First-principles data

strontium metasilicate (SrSiO₃) (space group Pna2₁, orthorhombic) was studied in HSE12s, where its calculated VBM–CBM gap equals 6.3 eV.
Within r²SCAN+SOC, a neutral tantalum-on-niobium antisite in TaNbGe₄ (space group C2/m, monoclinic) (supercell of 48 atoms) is found to have a density of states N(E) averaged over approximately E_F ± 0.4 eV of 0.278 states/eV per atom.
Within HSEsol, the (110) surface of In3Ga2Te5 (space group I4/mmm) (12.1 Å film) (remark: doubtful: the k-mesh, or the interpolation on it, may be too coarse) is found to have a density of states N(E) averaged over approximately E_F ± 0.2 eV of 0.336 states/eV per atom.
Within PBEsol, BeZn₂SeTe₂ (space group P3m1, trigonal) is found to have a lowest q = 0 optical phonon frequency ν_opt (minus sign if imaginary) of 41.00 cm⁻¹.
Within PET-OMAD-S (machine-learned potential), V₃S₂ (space group I4/mmm, tetragonal) (remark: doubtful: it includes the strain energy of another functional's geometry) is found to have a formation energy of -0.9 eV/atom.
A gadolinium dopant on an indium site in InGaO₃ II (1 out of 6) was studied in PBEsol+U, where its calculated widest band gap in the vicinity of the Fermi level equals 1.667 eV and its calculated energy gap between occupied and unoccupied states equals 1.667 eV. Experimentally, undoped InGaO3 (β-Ga2O3 type, C2/m) has a band gap of 3.3 eV (approximate).
Cd₂ZnHg₃S₃Se₃ (space group Cm, monoclinic) was studied in PBEsol, where its reflectivity at 589 nm equals 29.05 %, its real refractive index (589 nm) equals 3.147, its extinction coefficient at 589 nm equals 0.738, its real refractive index (193 nm) equals 2.110 and its extinction coefficient at 193 nm equals 1.535.
A lead dopant on an aluminum site in Ta₄AlC₃ MAX phase (with 12.5% lead) was studied in PBEsol, where its density of states N(E) averaged over approximately E_F ± 0.4 eV equals 0.318 states/eV per atom.
Within PBEsol, a neutral magnesium-on-titanium antisite in MgTiZn₆ (space group P4/mmm, tetragonal) (vs. pure elements, 32 atoms/cell) is found to have a formation enthalpy of 0.7 eV.
SrLaIr₂Ga₂ (112̄0) (space group P3̄m1, trigonal) (d_slab = 6.4 Å) was studied in PBEsol, where its γ_surf equals 1.2 J m⁻².
Within TASK, the (010) surface of CaAgSb (space group Pnma) (9.1 Å film) is found to have a calculated E_g^dir of 1.055 eV.
Within PBEsol, a film, in (010) orientation, of ScBiS₂ (~7 Å thick ({11-20} of the parent hexagonal lattice), outermost Sc replaced by La) is found to have an average nearest-neighbour interatomic distance of 2.603 Å, a thickness t measured between outermost atomic centres of 5.980 Å and a nearest-neighbour distance from a substitution site to the rest of the slab of 2.683 Å.
Within LDA, ScNi₂Sb (110) (space group Fm3̄m, cubic) (d_slab = 4.4 Å) is found to have a γ_surf of 1.4 J m⁻².
V₂IrC (112̄0) (space group P6₃/mmc, hexagonal) (d_slab = 4.2 Å) was studied in HSE06 (remark: doubtful: it includes the strain energy of another functional's geometry), where its γ_surf equals 3.3 J m⁻².
Within r²SCAN+D3(BJ), NbW₂S₃Te₃ (space group Cm, monoclinic) is found to have a density of states N(E) averaged over approximately E_F ± 0.4 eV of 0.323 states/eV per atom.
Within r²SCAN+D3(BJ), a tin dopant on a bismuth site in BiSF (space group Pnma, orthorhombic) (1 out of 8) is found to have a cell parameter a of 6.645 Å, a b lattice parameter of 3.909 Å, a c lattice constant of 8.616 Å, a mean dopant–neighbour distance over the 6 closest atoms of 2.513 Å and a per-atom volume change ΔV/V_0 of -0.312 %.
A neutral silver-on-gallium antisite (next to 2 Ag and 10 Ga) in AgGa₇ (space group Fm3̄m, cubic) (supercell of 32 atoms) was studied in SOGGA (remark: doubtful), where its density of states N(E) averaged over approximately E_F ± 0.4 eV equals 0.358 states/eV per atom.
A neutral Si vacancy in Cd2SnSiAs4 (space group I-42m) (32-atom cell) was studied in r2SCAN, where its mean radial displacement of the defect's first coordination shell (positive outward) equals -0.348 Å and its largest host-atom relaxation distance equals 0.379 Å.
IrNi₃ (110) (space group P4/mmm, tetragonal) (d_slab = 7.3 Å) was studied in LDA, where its density of states N(E) averaged over approximately E_F ± 0.2 eV equals 1.915 states/eV per atom, its electron spin polarization in an energy window around E_F equals -34.13 % and its largest atomic spin magnetic moment equals 0.641 Bohr magnetons.
Within PBEsol, CuGa₂Te₄ (101) (space group I4̄2m, tetragonal) (d_slab = 15.5 Å) is found to have a γ_surf of 0.4 J m⁻².
Al₅P₂As₃ (100) (space group C2, monoclinic) (d_slab = 17.7 Å) was studied in LDA, where its EA equals 4.6 eV.
Within HSE06, KNaPdS₂ (010) (space group Cmc2₁, orthorhombic) (d_slab = 11.0 Å) is found to have a calculated E_g^dir of 1.735 eV.
Ca₄Sb₂N (100) (space group I4/mmm, tetragonal) (d_slab = 11.8 Å) was studied in r²SCAN+SOC (remark: doubtful: it includes the strain energy of another functional's geometry), where its γ_surf equals 0.8 J m⁻².
The (010) surface of ZrTiTe3 (space group P21/m) (5.7 Å film) was studied in vdW-DF3-opt2, where its density of states N(E) averaged over approximately E_F ± 0.2 eV equals 0.641 states/eV per atom.